When Cl2CuO12Te4Zn4 (space group P-1) is calculated with r2SCAN+U, the energy above hull is 0.0 meV/atom, the density is 4.87 g/cm³ and the formation energy with spin-orbit coupling is -1.343 eV/atom.
When EuLiO9P3 (space group P-1) is calculated with r2SCAN, the quadrupole coupling size (Eu) is 358 MHz and the highest NQR line (Eu) is 107 MHz.
We ran r2SCAN on AlIr2LaZr (space group I-4m2) and found that its interband ε2 (0.5 eV) is 51, its interband ε2 (0.75 eV) is 53, its interband ε2 (1 eV) is 34, its interband ε2 (1.25 eV) is 21, its interband ε2 (1.5 eV) is 17 and its interband ε2 (2 eV) is 15.
When MnPd2Te6 (space group C2/m) is calculated with r2SCAN+rVV10, the states at the Fermi level is 0.40 per eV per atom.
We ran r2SCAN shifted to the HSE06 gap on Ca5N5Pa (space group C2/m) and found that its refractive index at 589 nm (at 8° from a) is 2.36, its refractive index at 589 nm (along b) is 2.76 and its refractive index at 589 nm (nearly perpendicular to the ab plane) is 2.78.
When Zr2Ni2Rh4B (space group I4/mmm) is calculated with r2SCAN, the interband ε2 (0.5 eV) is 26, the interband ε2 (0.75 eV) is 19, the interband ε2 (1 eV) is 14, the interband ε2 (1.25 eV) is 23, the interband ε2 (1.5 eV) is 33 and the interband ε2 (2 eV) is 27.
We ran r2SCAN on GeSiTa (space group P4/nmm) and found that its energy of formation is -0.3 eV per atom.
When KSb2Se6Th (space group P21/c) is calculated with r2SCAN+rVV10, the calculated band gap is 0.8 eV.
When hafnium disilicide (space group P6222) is calculated with r2SCAN, the field gradient Vzz (Hf) is 4.77 ×10²¹ V/m², the field gradient's asymmetry (Hf) is 0.01, the quadrupole coupling size (Hf) is 389 MHz, the highest NQR line (Hf) is 83.3 MHz, the field gradient Vzz (Si) is -2.95 ×10²¹ V/m² and the field gradient's asymmetry (Si) is 0.45.
We ran r2SCAN on Ca6PdIn3 (space group P21/m) and found that its mean Bader basin volume (Ca) is 16.9 Å³, its mean Bader basin volume (Pd) is 44.6 Å³ and its mean Bader basin volume (In) is 47.5 Å³.
When In2Ga7 (space group P-31m) is calculated with r2SCAN, the absorption of a small sphere in water (400 to 700 nm) is 5.0 μm²/μm³ and the absorption of a small sphere in water (700 to 1350 nm) is 1.9 μm²/μm³.
When Ac2CuOP2 (space group C2/m) is calculated with r2SCAN, the energy of formation is -1.9 eV per atom.